Relaxed structures from a DFT study of these cases:
- a Si vacancy with added 2 H near the interface of HfSiO4 on Si(001)
- a Si vacancy near the interface of HfSiO4 on Si(001)

They can include metastable forms and reference structures, such as a clean host or a free molecule. Learned potentials proposed many of the starting structures, and made any amorphous part.

A periodic cell (H6Hf19O88Si122, charge +2), relaxed in r2SCAN:
235
Lattice="10.8885 0 0 0 10.8885 0 -1.2979 0.0441 32.6726" pbc="T T T"
O 9.237 1.42 0.137
O 1.198 3.926 0.057
O 3.595 6.809 0.081
Si 0.252 5.22 0.43
Si 4.827 5.763 0.418
Si 5.625 10.235 0.431
Si 8.098 2.497 0.614
Si 7.431 8.636 0.598
Si 10.345 0.339 0.673
Si 2.277 2.871 0.725
Si 2.546 7.92 0.707
Si 6.479 1.228 1.747
Si 9.329 4.174 1.712
Si 6.452 6.861 1.773
Si 3.841 9.517 1.843
Si 3.843 4.136 1.881
Si 9.184 9.555 1.859
Si 1.038 1.403 2.029
Si 1.102 6.716 2.045
Si 5.188 2.672 3.128
Si 7.885 5.476 3.066
Si 10.552 8.161 3.2
Si 2.461 10.872 3.211
Si 7.85 0.011 3.257
Si 10.574 2.838 3.268
Si 5.121 8.132 3.26
Si 2.503 5.413 3.362
Si 3.81 1.364 4.55
Si 6.565 4.067 4.471
Si 9.191 6.797 4.539
Si 1.079 9.505 4.546
Si 9.227 1.404 4.574
Si 6.503 9.506 4.592
Si 1.083 4.08 4.66
Si 3.825 6.803 4.678
Si 10.61 0.011 5.898
Si 7.878 2.751 5.93
Si 5.22 5.402 5.923
Si 10.572 5.468 5.935
Si 7.863 8.146 5.942
Si 5.144 10.886 5.929
Si 2.445 2.687 5.957
Si 2.419 8.175 5.962
Si 1.079 1.332 7.307
Si 6.532 1.348 7.259
Si 3.828 4.056 7.274
Si 9.247 4.086 7.307
Si 1.054 6.804 7.29
Si 6.537 6.771 7.319
Si 3.793 9.531 7.309
Si 9.252 9.525 7.255
Si 5.183 2.69 8.631
Si 2.442 5.43 8.608
Si -0.298 8.168 8.641
Si 7.889 10.878 8.624
Si -0.28 2.711 8.668
Si 7.893 5.431 8.699
Si 5.154 8.155 8.662
Si 2.436 10.876 8.694
Si 9.228 1.338 10.005
Si 3.825 1.36 10.011
Si 6.529 4.022 10.008
Si 1.113 4.081 9.995
Si 3.782 6.776 9.992
Si 9.251 6.823 10.026
Si 1.052 9.51 10.016
Si 6.546 9.512 10.005
Si 5.139 5.389 11.327
Si -0.253 5.455 11.344
Si 2.505 2.748 11.376
Si 7.861 2.665 11.406
Si 2.406 8.104 11.39
Si 7.885 8.173 11.414
Si -0.315 10.857 11.375
Si 5.218 10.885 11.399
Si 1.12 1.343 12.606
Si 9.274 4.074 12.638
Si 3.663 9.638 12.583
Si 6.526 6.694 12.653
Si 3.849 4.092 12.801
Si 1.039 6.789 12.799
Si 9.221 9.545 12.8
Si 6.499 1.347 12.852
H 5.583 7.447 13.561
Si -0.181 2.753 13.939
Si 7.886 5.36 14.039
Si 2.449 0.035 14.075
Si 2.472 5.48 14.147
Si -0.327 8.163 14.148
Si 5.168 2.752 14.238
Si 7.886 10.895 14.216
H 5.625 9.011 14.866
Si 9.329 1.491 15.287
Si 1.071 4.059 15.43
Si 9.076 6.83 15.412
Si 1.103 9.567 15.403
Si 3.689 1.419 15.515
Si 6.612 4.083 15.582
Si 3.688 6.767 15.667
Si 6.616 9.646 15.807
Si -0.159 0.212 16.605
Si -0.488 5.345 16.593
Si 5.632 5.941 16.634
Si 8.379 2.99 16.818
Si 2.708 8.62 16.844
Si 2.014 2.455 16.913
Si 7.346 7.609 16.885
Si 4.928 10.869 16.873
O 9.393 4.223 17.246
O 0.91 1.267 17.317
O 3.876 9.679 17.45
O 0.339 6.248 17.644
H 9.947 10.364 17.625
H 5.206 5.668 18.036
O 8.229 2.043 18.095
O 5.325 0.902 18.158
O 2.049 8.3 18.292
O 2.359 2.979 18.392
O 7.637 7.528 18.482
Hf 0.572 7.208 19.327
O 3.129 0.664 19.651
Si 4.757 1.041 19.661
O -0.312 0.469 19.85
O 9.894 8.597 19.772
Hf 8.834 1.734 19.987
O 9.816 5.91 19.993
O 4.155 7.772 20.045
Hf 3.182 9.46 20.022
Hf 1.513 2.137 20.058
O -0.12 3.288 20.155
O 4.345 5.08 20.246
O 7.491 0.407 20.309
O 5.072 2.483 20.279
O 1.958 6.283 20.286
O 8.317 3.661 20.424
Hf 8.229 7.303 20.386
O 1.246 9.205 20.399
Si -0.25 9.862 20.536
O 5.18 10.568 20.503
Si 9.702 4.415 20.717
Si 3.527 6.412 20.713
Si 4.24 3.673 21.043
O 2.692 3.236 21.127
O 7.582 9.004 21.274
Si 6.612 10.381 21.463
O 7.042 6.241 21.658
O 1.384 0.977 21.917
O 9.32 1.687 22.111
O 3.157 9.795 22.102
O -0.654 9.938 22.092
O 9.937 4.755 22.291
O 3.616 6.632 22.289
O 9.293 7.382 22.331
O 4.894 3.934 22.53
O 5.726 9.259 22.619
O 6.91 0.587 22.668
Si 2.662 0.339 22.767
O 3.836 1.392 22.924
Si 8.014 1.688 23.138
Si 9.662 6.062 23.22
Hf 7.347 8.022 23.211
Hf -0.192 0.414 23.353
O 7.334 3.132 23.378
Hf 6.557 5.055 23.357
Hf 4.142 8.2 23.373
O 5.736 6.98 23.921
O 2.089 8.013 24.041
O 1.844 0.053 24.145
O 8.252 5.945 24.058
Hf 4.574 2.71 24.227
O 0.052 6.208 24.168
O 8.905 1.018 24.363
O 7.833 9.171 24.66
Si 1.345 6.832 24.89
O 5.666 1.314 25.024
O -0.24 10.033 24.971
O 5.625 4.403 25.177
O 2.442 5.675 25.213
O 3.974 9.243 25.184
O 3.005 3.124 25.342
Hf 1.743 9.44 25.754
Hf 8.855 10.337 25.818
Si 2.517 4.403 26.214
O 0.959 7.685 26.212
Si 5.904 1.112 26.59
Si 4.535 9.286 26.708
O 7.443 0.7 26.923
O 1.055 4.291 26.931
O -1.058 1.182 26.953
O 5.656 8.177 27.075
O 5.063 10.745 27.106
Hf 5.708 4.44 27.228
O 5.616 2.512 27.306
O 1.187 10.611 27.26
O 8.964 9.176 27.41
O 3.576 4.624 27.454
O 3.161 9.108 27.534
O 7.622 4.73 27.744
Si 0.2 0.784 27.831
O 1.134 2.023 28.39
O 5.18 6.156 28.65
Si 5.795 7.662 28.634
Hf 8.397 1.114 28.687
Hf 0.593 4.099 28.777
O 9.563 3.218 28.892
Si 8.46 8.902 28.912
Si 8.642 4.612 28.993
O 7.377 7.686 29.018
O 3.545 0.854 29.061
O -0.926 5.623 29.059
O -0.602 0.327 29.199
O 5.247 3.821 29.541
O 7.832 10.28 29.472
Si 2.314 1.703 29.57
O 1.616 5.723 29.636
O 4.898 8.579 29.597
Hf 3.67 5.053 29.686
Hf 3.336 9.785 29.652
O 7.165 2.084 29.798
O -1.092 8.522 29.82
O 2.403 3.315 29.895
O 1.605 8.768 29.922
O 7.72 4.563 30.339
Si 6.541 3.415 30.429
Hf 0.172 7.023 30.372
O 1.581 0.665 30.594
Hf 0.194 10.102 30.725
O 3.981 5.383 31.584
O 3.835 10.262 31.566
O -0.95 6.102 31.715
H 6.562 8.272 31.906
O 6.102 3.203 31.966
O -1.037 10.784 32.048
O 0.4 8.424 32.056
H 1.679 2.202 32.312

A periodic cell (H6Hf19O88Si122, charge +1, net moment 1 μB), relaxed in r2SCAN:
235
Lattice="10.8885 0 0 0 10.8885 0 -1.2979 0.0441 32.6726" pbc="T T T"
O 9.203 1.366 0.132
O 1.155 3.883 0.053
O 3.553 6.759 0.073
Si 0.225 5.188 0.432
Si 4.795 5.725 0.434
Si 5.602 10.195 0.455
Si 8.074 2.451 0.618
Si 7.394 8.584 0.613
Si 10.319 0.291 0.666
Si 2.23 2.828 0.73
Si 2.525 7.883 0.723
Si 9.297 4.13 1.716
Si 6.449 1.187 1.755
Si 6.415 6.813 1.792
Si 3.802 4.087 1.88
Si 3.817 9.469 1.863
Si 9.156 9.506 1.856
Si 0.998 1.354 2.034
Si 1.069 6.675 2.048
Si 5.137 2.616 3.135
Si 7.84 5.416 3.078
Si 10.508 8.104 3.207
Si 2.415 10.817 3.22
Si 10.53 2.78 3.278
Si 5.088 8.074 3.283
Si 7.816 10.843 3.26
Si 2.458 5.355 3.365
Si 6.508 4.01 4.481
Si 9.14 6.745 4.548
Si 3.754 1.313 4.563
Si 9.174 1.349 4.585
Si 1.025 9.453 4.554
Si 6.461 9.459 4.606
Si 1.033 4.028 4.668
Si 3.777 6.738 4.682
Si 7.81 2.681 5.937
Si 5.154 5.327 5.944
Si 10.518 5.41 5.941
Si 5.086 10.825 5.941
Si 10.55 10.837 5.913
Si 2.383 2.626 5.976
Si 2.374 8.114 5.958
Si 7.811 8.087 5.961
Si 1.011 1.268 7.326
Si 6.454 1.293 7.278
Si 3.763 3.981 7.311
Si 9.172 4.028 7.3
Si 6.459 6.718 7.324
Si 1.009 6.753 7.282
Si 3.724 9.473 7.322
Si 9.192 9.466 7.284
Si 2.377 5.383 8.623
Si -0.32 8.112 8.647
Si 7.799 10.812 8.645
Si 5.087 2.582 8.684
Si 10.522 2.647 8.664
Si 7.809 5.358 8.685
Si 5.081 8.094 8.683
Si 2.355 10.797 8.715
Si 9.136 1.28 10.011
Si 1.029 4.02 9.976
Si 6.43 3.963 10.01
Si 3.692 6.742 10.026
Si 9.203 6.75 9.963
Si 6.45 9.459 10.043
Si 3.748 1.212 10.084
Si 1.006 9.428 10.079
Si 2.395 2.67 11.344
Si 5.053 5.337 11.329
Si -0.357 5.376 11.321
Si 7.879 8.105 11.339
Si 7.747 2.592 11.406
Si -0.412 10.799 11.38
Si 2.361 8.062 11.485
Si 5.065 10.704 11.53
Si 6.56 6.62 12.549
Si 1.006 1.298 12.609
Si 9.165 4.001 12.624
Si 6.362 1.28 12.844
Si 3.718 4.026 12.752
Si 0.916 6.714 12.762
Si 9.114 9.484 12.807
Si 3.716 9.316 12.985
H 5.79 7.517 13.459
Si -0.382 2.621 13.927
Si 7.821 5.316 14.007
Si 2.324 10.9 14.028
Si 2.248 5.299 14.073
Si 5.041 2.729 14.215
Si -0.397 8.121 14.156
Si 7.671 10.777 14.223
H 3.005 6.176 15.018
Si 4.56 8.244 15.087
Si 9.075 1.416 15.292
Si 0.866 3.958 15.358
Si 8.956 6.833 15.389
Si 0.991 9.584 15.401
Si 3.56 1.396 15.491
Si 6.392 4.188 15.525
Si 6.388 9.59 15.882
Si 5.427 6.271 16.26
Si -0.652 5.276 16.542
Si -0.327 0.194 16.589
Si 2.805 8.79 16.726
Si 8.14 2.995 16.804
Si 1.865 2.432 16.857
Si 4.819 0.083 16.964
Si 7.264 7.609 16.951
O 0.764 1.256 17.239
O 9.188 4.2 17.183
H 4.415 6.056 17.335
O 0.172 6.07 17.659
O 3.678 9.923 17.732
H 9.829 10.364 17.66
O 2.152 7.883 17.877
O 8.09 2.094 18.127
O 5.308 1.081 18.166
O 2.243 2.975 18.326
O 7.648 7.503 18.531
Hf 0.701 7.224 19.116
Si 4.841 1.219 19.702
O 10.032 8.612 19.708
O -0.254 0.56 19.802
O 3.224 0.877 19.789
Hf 8.892 1.812 19.948
O 9.869 5.964 20.04
O 4.178 7.878 19.951
O 1.412 9.371 19.997
Hf 3.37 9.64 20.029
Hf 1.579 2.265 20.096
O -0.09 3.359 20.193
O 4.447 5.21 20.224
O 2.003 6.339 20.228
O 7.588 0.458 20.311
O 5.207 2.641 20.326
Hf 8.353 7.357 20.387
Si -0.1 9.922 20.382
O 8.356 3.71 20.463
O 5.279 10.704 20.497
Si 3.568 6.522 20.635
Si 9.735 4.484 20.755
O 2.781 3.398 21.104
Si 4.332 3.825 21.05
O 7.692 9.075 21.291
Si 6.709 10.445 21.452
O 7.146 6.302 21.686
O 1.439 1.111 21.948
O -0.371 9.93 21.973
O 9.383 1.69 22.094
O 3.188 9.895 22.09
O 3.65 6.768 22.211
O 9.952 4.807 22.337
O 9.366 7.463 22.385
O 4.953 4.06 22.555
O 5.774 9.305 22.567
O 6.97 0.635 22.673
Si 2.717 0.443 22.77
O 3.9 1.486 22.916
Si 8.087 1.727 23.131
Hf 7.403 8.073 23.196
Hf -0.128 0.416 23.293
Si 9.72 6.13 23.254
O 7.401 3.17 23.384
Hf 6.65 5.111 23.368
Hf 4.203 8.258 23.359
O 5.776 7.028 23.899
O 2.158 8.047 24.047
O 1.9 0.118 24.141
O 8.314 6.024 24.105
Hf 4.648 2.784 24.23
O 0.122 6.238 24.19
O 8.979 1.045 24.348
O 7.857 9.233 24.653
Si 1.411 6.872 24.903
O -0.185 10.039 24.925
O 5.703 1.352 25.018
O 5.701 4.455 25.196
O 2.504 5.714 25.236
O 4.027 9.301 25.181
O 3.069 3.168 25.34
Hf 1.8 9.484 25.735
Hf 8.923 10.369 25.798
Si 2.564 4.431 26.224
O 1.02 7.731 26.217
Si 5.952 1.141 26.58
Si 4.579 9.321 26.709
O 7.494 0.73 26.902
O 1.1 4.304 26.934
O -1.012 1.203 26.953
O 5.684 8.194 27.072
O 5.121 10.774 27.113
Hf 5.751 4.466 27.246
O 1.224 10.634 27.244
O 5.657 2.537 27.301
O 9.011 9.197 27.392
O 3.615 4.64 27.471
O 3.204 9.144 27.53
Si 0.239 0.796 27.835
O 7.662 4.737 27.767
O 1.171 2.032 28.398
Si 5.828 7.68 28.631
Hf 8.434 1.117 28.678
O 5.214 6.174 28.662
Hf 0.63 4.105 28.78
O 9.6 3.214 28.906
Si 8.502 8.908 28.89
Si 8.677 4.604 29.018
O 7.414 7.696 28.995
O 3.578 0.86 29.082
O -0.896 5.618 29.071
O -0.566 0.323 29.194
O 5.282 3.834 29.543
O 7.866 10.282 29.453
Si 2.344 1.707 29.586
O 1.643 5.726 29.642
O 4.936 8.6 29.596
Hf 3.699 5.059 29.701
Hf 3.36 9.788 29.665
O 7.189 2.081 29.781
O -1.059 8.516 29.808
O 2.434 3.319 29.908
O 1.631 8.768 29.93
Si 6.564 3.4 30.434
O 7.751 4.544 30.361
Hf 0.191 7.014 30.397
O 1.6 0.664 30.596
Hf 0.214 10.096 30.733
O 3.983 5.366 31.6
O 3.825 10.236 31.581
O -0.942 6.081 31.718
H 6.509 8.217 31.916
O 6.099 3.163 31.957
O -1.051 10.763 32.032
O 0.4 8.414 32.061
H 1.63 2.159 32.315

A periodic cell (H6Hf19O88Si122), relaxed in r2SCAN:
235
Lattice="10.8885 0 0 0 10.8885 0 -1.2979 0.0441 32.6726" pbc="T T T"
O 9.211 1.42 0.144
O 1.153 3.932 0.076
O 3.548 6.804 0.066
Si 4.788 5.768 0.437
Si 0.212 5.232 0.452
Si 5.591 10.244 0.45
Si 8.072 2.496 0.629
Si 7.387 8.643 0.642
Si 10.322 0.34 0.68
Si 2.518 7.924 0.727
Si 2.231 2.882 0.757
Si 9.28 4.188 1.729
Si 6.437 1.244 1.762
Si 6.393 6.873 1.813
Si 3.797 4.152 1.906
Si 3.797 9.536 1.854
Si 9.149 9.571 1.883
Si 0.991 1.412 2.054
Si 1.057 6.734 2.059
Si 7.833 5.483 3.096
Si 5.14 2.684 3.153
Si 10.506 8.172 3.228
Si 2.412 10.881 3.237
Si 7.806 0.028 3.279
Si 10.522 2.849 3.292
Si 5.06 8.157 3.293
Si 2.451 5.431 3.386
Si 6.501 4.087 4.51
Si 3.75 1.387 4.579
Si 9.162 1.433 4.61
Si 9.13 6.819 4.571
Si 1.017 9.528 4.581
Si 6.441 9.539 4.623
Si 1.019 4.109 4.687
Si 3.746 6.839 4.709
Si 10.544 0.036 5.926
Si 5.152 5.445 5.942
Si 5.082 0.025 5.967
Si 2.381 2.714 5.979
Si 7.809 2.768 5.972
Si 10.507 5.49 5.971
Si 2.335 8.195 6.014
Si 7.796 8.17 5.968
Si 1.008 1.365 7.335
Si 6.446 1.39 7.321
Si 3.747 4.117 7.289
Si 3.72 9.558 7.347
Si 9.168 9.559 7.289
Si 9.168 4.123 7.35
Si 0.943 6.845 7.361
Si 6.463 6.807 7.359
Si 2.36 5.47 8.645
Si 2.357 0.016 8.709
Si 10.531 2.741 8.69
Si 5.1 2.783 8.653
Si 7.818 5.469 8.746
Si 5.083 8.181 8.704
Si 10.45 8.204 8.717
Si 7.804 10.892 8.67
Si 3.747 1.438 9.986
Si 9.147 1.368 10.034
Si 1.013 4.127 10.028
Si 3.7 6.811 10.042
Si 0.965 9.532 10.041
Si 6.446 4.095 10.081
Si 6.456 9.54 10.081
Si 9.082 6.874 10.155
Si 5.122 0.122 11.335
Si 7.795 2.704 11.432
Si 2.397 2.757 11.364
Si 5.042 5.446 11.422
Si -0.335 5.514 11.389
Si 2.328 8.175 11.389
Si -0.41 10.874 11.389
Si 7.633 8.159 11.623
Si 1.008 1.382 12.628
Si 3.683 9.683 12.572
Si 9.174 4.138 12.676
Si 3.747 4.066 12.795
Si 1.036 6.806 12.822
Si 9.153 9.531 12.83
Si 6.448 1.357 12.867
Si 6.145 6.736 13.036
H 4.61 8.914 13.422
Si -0.238 2.821 13.931
Si 2.374 0.072 14.011
Si 7.758 5.381 14.086
Si 7.869 0.02 14.239
Si 5.127 2.765 14.242
Si 2.509 5.511 14.169
Si -0.344 8.168 14.172
H 5.752 8.935 14.943
Si 4.217 6.915 15.115
Si 9.371 1.461 15.284
Si 1.104 4.064 15.409
Si 9.065 6.799 15.416
Si 1.177 9.523 15.41
Si 3.68 1.37 15.487
Si 6.601 4.023 15.647
Si 6.704 9.618 15.884
Si -0.5 5.282 16.549
Si -0.086 0.183 16.603
Si 5.642 5.909 16.653
Si 2.94 8.508 16.678
Si 8.392 2.931 16.805
Si 4.982 10.868 16.848
Si 2.048 2.446 16.875
Si 7.377 7.536 16.94
O 9.381 4.183 17.244
O 0.932 1.279 17.354
O 3.939 9.673 17.505
O 0.305 6.193 17.618
H 9.989 10.36 17.62
H 4.995 5.691 17.972
O 5.382 0.929 18.121
O 8.255 2.002 18.106
O 2.321 8.006 18.119
O 2.424 2.98 18.355
O 7.701 7.473 18.543
Hf 0.707 7.179 19.213
O 3.22 0.658 19.641
Si 4.841 1.03 19.633
O 10.011 8.537 19.741
O -0.247 0.456 19.808
Hf 3.339 9.404 19.808
Hf 8.907 1.717 19.956
Hf 1.585 2.099 19.979
O 9.926 5.883 20.015
O 4.259 7.723 20.113
O 1.38 9.245 20.093
O -0.044 3.252 20.156
O 7.584 0.369 20.295
O 5.172 2.452 20.289
O 4.415 5.045 20.26
O 2.022 6.256 20.281
O 8.402 3.638 20.437
Hf 8.353 7.262 20.392
Si -0.122 9.834 20.43
O 5.277 10.527 20.434
Si 9.793 4.389 20.722
Si 3.583 6.364 20.728
Si 4.303 3.629 21.031
O 2.762 3.183 21.091
O 7.682 8.974 21.28
Si 6.694 10.344 21.428
O 7.129 6.203 21.674
O 1.445 0.953 21.87
O 3.206 9.74 21.994
O -0.445 9.85 22.009
O 9.398 1.618 22.094
O -0.881 4.718 22.306
O 3.645 6.559 22.312
O 9.358 7.353 22.38
O 4.945 3.886 22.529
O 6.968 0.555 22.642
O 5.787 9.229 22.579
Si 2.722 0.273 22.678
O 3.89 1.331 22.906
Si 8.082 1.647 23.112
Si 9.715 6.017 23.242
Hf 7.39 7.986 23.193
Hf -0.119 0.353 23.284
Hf 6.619 5.016 23.343
Hf 4.174 8.181 23.304
O 7.418 3.099 23.352
O 5.775 6.951 23.887
O 2.128 7.977 24.016
O 8.305 5.884 24.08
O 1.906 10.868 24.068
Hf 4.588 2.671 24.202
O 0.1 6.152 24.202
O 8.965 0.967 24.336
O 7.878 9.132 24.655
Si 1.398 6.803 24.885
O -0.185 9.994 24.934
O 5.713 1.305 25.007
O 5.664 4.357 25.173
O 2.497 5.651 25.221
O 4.021 9.197 25.152
O 3.027 3.092 25.335
Hf 1.79 9.421 25.712
Hf 8.913 10.305 25.786
Si 2.553 4.373 26.213
O 1.018 7.668 26.201
Si 5.948 1.085 26.568
Si 4.566 9.258 26.683
O 7.484 0.662 26.9
O -1.023 1.169 26.939
O 1.089 4.273 26.931
O 5.686 8.154 27.066
O 5.091 10.724 27.073
Hf 5.734 4.405 27.22
O 1.239 10.628 27.197
O 5.664 2.475 27.307
O 9.011 9.151 27.394
O 3.61 4.585 27.454
O 3.193 9.093 27.512
O 7.647 4.708 27.744
Si 0.241 0.767 27.809
O 1.156 2.008 28.395
O 5.203 6.137 28.649
Si 5.822 7.641 28.625
Hf 8.434 1.09 28.664
Hf 0.62 4.089 28.778
O 9.591 3.196 28.886
Si 8.497 8.879 28.893
Si 8.667 4.587 28.995
O 7.407 7.667 29
O 3.548 0.831 29.071
O -0.904 5.6 29.065
O -0.564 0.285 29.169
O 7.864 10.259 29.447
O 5.271 3.8 29.538
Si 2.324 1.688 29.587
O 1.637 5.712 29.638
O 4.928 8.561 29.588
Hf 3.696 5.037 29.703
Hf 3.362 9.761 29.659
O 7.196 2.06 29.778
O -1.068 8.501 29.817
O 2.425 3.302 29.899
O 1.624 8.774 29.929
O 7.743 4.532 30.338
Si 6.564 3.382 30.424
Hf 0.189 7.011 30.403
O 1.575 0.679 30.623
Hf 0.2 10.104 30.747
O 3.964 5.384 31.598
O 3.833 10.244 31.565
O -0.956 6.102 31.72
O 6.099 3.176 31.95
H 6.506 8.273 31.946
O -1.061 10.796 32.038
O 0.386 8.431 32.058
H 1.635 2.22 32.34

A periodic cell (H6Hf19O88Si122, charge -1, net moment 1 μB), relaxed in r2SCAN:
235
Lattice="10.8885 0 0 0 10.8885 0 -1.2979 0.0441 32.6726" pbc="T T T"
O 9.237 1.432 0.133
O 1.193 3.943 0.059
O 3.578 6.817 0.058
Si 0.24 5.231 0.45
Si 4.814 5.777 0.43
Si 5.617 10.251 0.434
Si 8.096 2.503 0.628
Si 7.42 8.654 0.62
Si 10.342 0.35 0.68
Si 2.268 2.891 0.745
Si 2.541 7.93 0.718
Si 9.314 4.189 1.725
Si 6.468 1.245 1.758
Si 6.436 6.878 1.79
Si 3.829 9.54 1.84
Si 3.832 4.158 1.9
Si 9.178 9.575 1.876
Si 1.029 1.418 2.039
Si 1.09 6.735 2.054
Si 5.178 2.691 3.147
Si 7.873 5.492 3.086
Si 10.543 8.178 3.22
Si 2.452 10.89 3.225
Si 7.841 0.032 3.274
Si 10.564 2.852 3.283
Si 5.105 8.16 3.271
Si 2.49 5.436 3.381
Si 6.547 4.092 4.499
Si 3.791 1.39 4.572
Si 9.207 1.434 4.598
Si 9.174 6.822 4.564
Si 1.063 9.532 4.569
Si 6.481 9.537 4.612
Si 1.062 4.109 4.68
Si 3.801 6.842 4.692
Si 10.593 0.04 5.916
Si 5.2 5.446 5.934
Si 5.127 0.025 5.956
Si 2.426 2.717 5.976
Si 7.86 2.773 5.959
Si 10.557 5.493 5.962
Si 2.398 8.203 5.993
Si 7.84 8.173 5.96
Si 1.054 1.366 7.334
Si 6.499 1.388 7.302
Si 3.802 4.114 7.283
Si 9.217 4.124 7.342
Si 1.023 6.843 7.331
Si 3.769 9.565 7.345
Si 9.223 9.558 7.275
Si 6.512 6.808 7.352
Si 5.157 2.772 8.64
Si 2.425 5.473 8.64
Si 2.408 0.025 8.714
Si -0.306 2.746 8.689
Si 7.871 5.468 8.736
Si 5.132 8.185 8.698
Si 10.542 8.203 8.673
Si 7.859 10.896 8.652
Si 3.802 1.445 9.996
Si 9.194 1.37 10.029
Si 1.079 4.127 10.025
Si 3.76 6.81 10.047
Si 1.019 9.529 10.039
Si 6.485 4.093 10.067
Si 9.191 6.877 10.091
Si 6.52 9.542 10.059
Si 5.166 0.101 11.335
Si 7.835 2.704 11.423
Si 2.469 2.787 11.383
Si -0.276 5.509 11.377
Si 5.133 5.469 11.424
Si 2.377 8.169 11.393
Si -0.353 10.882 11.384
Si 7.77 8.148 11.521
Si 1.081 1.376 12.623
Si 3.747 9.649 12.591
Si 9.242 4.117 12.664
Si 3.801 4.128 12.825
Si 1.071 6.807 12.831
Si 9.193 9.541 12.812
Si 6.474 1.362 12.858
Si 6.34 6.806 12.908
H 4.667 8.829 13.402
Si -0.211 2.779 13.924
Si 2.42 0.049 14.008
Si 7.829 5.394 14.026
Si 5.148 2.769 14.242
Si 2.511 5.527 14.228
Si -0.32 8.18 14.165
Si 7.865 10.891 14.23
H 5.678 8.921 14.957
Si 9.351 1.468 15.282
Si 4.032 6.984 15.308
Si 1.09 4.052 15.401
Si 9.091 6.807 15.406
Si 1.176 9.543 15.419
Si 3.684 1.371 15.496
Si 6.608 4.088 15.592
Si 6.663 9.612 15.86
Si -0.102 0.199 16.599
Si -0.489 5.293 16.556
Si 5.611 5.937 16.65
Si 2.846 8.473 16.743
Si 8.369 2.972 16.782
Si 2.034 2.451 16.874
Si 7.362 7.543 16.895
Si 4.943 10.838 16.865
O 9.377 4.201 17.248
O 0.919 1.282 17.382
O 3.897 9.654 17.542
H 9.986 10.362 17.618
O 0.313 6.187 17.655
H 5.213 5.621 18.047
O 5.328 0.917 18.137
O 8.217 2.044 18.093
O 2.183 8.152 18.241
O 2.397 2.988 18.363
O 7.677 7.487 18.512
Hf 0.624 7.188 19.26
Si 4.775 1.029 19.639
O 3.151 0.655 19.653
O -0.304 0.469 19.827
O 9.938 8.563 19.762
Hf 3.231 9.405 19.784
Hf 8.847 1.738 19.939
Hf 1.52 2.1 19.952
O 9.848 5.894 20.018
O -0.112 3.263 20.143
O 4.179 7.743 20.145
O 1.302 9.251 20.246
O 7.534 0.387 20.295
O 5.096 2.459 20.291
O 4.336 5.058 20.269
O 1.948 6.266 20.318
O 8.334 3.651 20.449
Hf 8.28 7.284 20.364
Si -0.201 9.853 20.474
O 5.218 10.542 20.454
Si 9.729 4.397 20.72
Si 3.511 6.377 20.749
Si 4.225 3.635 21.027
O 2.686 3.182 21.09
O 7.612 8.986 21.266
Si 6.636 10.363 21.423
O 7.063 6.221 21.666
O 1.384 0.961 21.884
O 3.168 9.76 22.035
O -0.578 9.894 22.044
O 9.34 1.659 22.104
O 9.961 4.73 22.302
O 3.591 6.56 22.337
O 9.3 7.364 22.373
O 4.879 3.901 22.524
O 6.918 0.568 22.642
O 5.743 9.248 22.593
Si 2.667 0.291 22.692
O 3.831 1.354 22.919
Si 8.02 1.669 23.111
Si 9.659 6.029 23.234
Hf 7.338 8.005 23.184
Hf -0.177 0.396 23.29
Hf 6.552 5.048 23.321
Hf 4.114 8.209 23.288
O 7.328 3.107 23.359
O 5.729 6.967 23.883
O 2.067 7.997 24.017
O 8.25 5.884 24.069
O 1.854 10.897 24.087
Hf 4.57 2.68 24.195
O 0.042 6.168 24.201
O 8.902 0.994 24.345
O 7.837 9.135 24.663
Si 1.341 6.82 24.884
O -0.233 10.022 24.944
O 5.681 1.303 25.012
O 5.623 4.38 25.178
O 2.446 5.671 25.221
O 3.973 9.205 25.15
O 3.007 3.114 25.329
Hf 1.741 9.437 25.704
Hf 8.864 10.322 25.779
Si 2.527 4.39 26.206
O 0.964 7.685 26.202
Si 5.911 1.092 26.573
Si 4.529 9.26 26.675
O 7.448 0.678 26.914
O -1.052 1.183 26.945
O 1.067 4.277 26.932
O 5.654 8.156 27.054
O 5.064 10.721 27.074
Hf 5.71 4.414 27.207
O 1.214 10.638 27.205
O 5.621 2.484 27.306
O 3.586 4.605 27.448
O 8.986 9.178 27.398
O 3.164 9.096 27.516
O 7.628 4.708 27.733
Si 0.213 0.777 27.81
O 1.132 2.017 28.394
O 5.191 6.141 28.642
Si 5.803 7.648 28.612
Hf 8.412 1.095 28.669
Hf 0.601 4.095 28.778
O 9.572 3.204 28.887
Si 8.478 8.891 28.894
Si 8.647 4.596 28.984
O 7.389 7.677 28.986
O 3.535 0.844 29.056
O -0.923 5.609 29.054
O -0.584 0.295 29.173
O 5.25 3.803 29.545
O 7.843 10.265 29.461
Si 2.31 1.696 29.577
O 1.62 5.718 29.636
O 4.913 8.566 29.58
Hf 3.351 9.773 29.65
Hf 3.682 5.044 29.695
O 7.178 2.073 29.778
O -1.084 8.507 29.813
O 2.409 3.309 29.892
O 1.617 8.777 29.92
O 7.723 4.549 30.327
Si 6.549 3.396 30.425
Hf 0.177 7.017 30.396
O 1.572 0.677 30.61
Hf 0.195 10.104 30.738
O 3.971 5.391 31.585
O 3.846 10.26 31.551
O -0.955 6.102 31.714
H 6.545 8.292 31.924
O 6.107 3.189 31.956
O -1.051 10.796 32.035
O 0.395 8.428 32.051
H 1.676 2.233 32.326
